DFT results

With r2SCAN-D4//ωB97X-D3(BJ), we obtain for gaseous ZnClI (name: chloroiodozinc) (remark: not checked against measurements) an adiabatic IP of 9.85 eV and an adiabatic electron affinity of 1.33 eV.